First-principles data

| Formula | Symmetry | Method | Result |
|---|---|---|---|
| D022 VPd3 | - | r²SCAN | hyperbolic spectral bandwidth Δ(ħω) 0.00 eV; interband ε2 averaged over 800–2500 nm 62 |
| cubic Sr3Ni4Zn4 | I-43m | r²SCAN | unscreened Drude ħω_p 3.20 eV; lowest plasmon energy 11.14 eV; −ε1/ε2 at 633 nm 0.56; solar-weighted absorptance of an optically thick sample 39 %; visible transmittance T_vis at a film thickness of 10 nm 38 %; interband ε2 averaged over 800–2500 nm 34 |
| ZrNiAl2 | Cmcm | r²SCAN | elastic constant C44 76.1 GPa; elastic constant C55 135 GPa; elastic constant C66 82.3 GPa |
| triclinic Bi25O35(AsO4) | P1 | r²SCAN | number of electrons in occupied 4p states per As atom 1.2; occupied As 4p band center relative to the Fermi level -7.87 eV; number of electrons in occupied 2p states per O atom 4.8; occupied O 2p band center relative to the Fermi level -5.25 eV |
| monoclinic AgBiAuSe3 | P2_1/m | r²SCAN+rVV10 | D(EF) 0.48 per eV per atom |
| orthorhombic Tb2FeC4 | Ibam | r²SCAN | average Bader volume per Tb atom 15.2 Å³; average Bader volume per Fe atom 11.4 Å³; average Bader volume per C atom 12.3 Å³ |
| rhombohedral La2Co | R-3m | r²SCAN | lightness (L*) 80; CIELAB a* -2; b* value 0.00; CIELAB chroma 2 |
| tetragonal SrCuSb2 | P4/nmm | r²SCAN+rVV10 | average Bader volume per Sr atom 19.4 Å³; average Bader volume per Cu atom 15.6 Å³; average Bader volume per Sb atom 34.3 Å³ |
| cubic RbCeRuH6 | F-43m | r²SCAN | net spin moment 0.11 μ_B/atom |
| tetragonal La2YSi2 | P4/mbm | r²SCAN | volume-specific absorption cross-section σ_abs/V of a small sphere in H₂O (400–700 nm) 15 μm²/μm³; volume-specific absorption cross-section σ_abs/V of a small sphere in H₂O (700–1350 nm) 4.4 μm²/μm³ |
| CsLiMgPo2 | I-4m2 | r²SCAN with spin–orbit coupling | VB spin splitting 15 meV; valence-band spin-splitting strength αv 0.23 eV Å; spin-orbit-induced spin splitting in the conduction band 2 meV; CB spin-splitting coefficient α 0.21 eV Å |
| monoclinic Ba2GeBr6 | P2_1/c | r²SCAN+rVV10 | energy above hull (E_hull) 12 meV/atom; crystal binding energy relative to isolated atoms 3.81 eV/atom; density ρ 4.65 g/cm³ |
| monoclinic AgBi2GeTe4 | P2/m | r²SCAN+rVV10 | D(EF) 0.56 per eV per atom |
| tetragonal Li2Ag2Au2InAl | P-4m2 | r²SCAN | reflectivity (450 nm) 56 %; reflectivity (550 nm) 60 %; reflectivity (633 nm) 80 %; reflectivity (650 nm) 82 % |
| trigonal CsRb2Sb2Cl9 | P-3m1 | r²SCAN+rVV10 | ΔEf -1.67 eV/atom |
| monoclinic Sr5InSe6 | C2/m | r²SCAN+rVV10 | average Bader volume per Sr atom 19.4 Å³; average Bader volume per In atom 23.1 Å³; average Bader volume per Se atom 39.4 Å³ |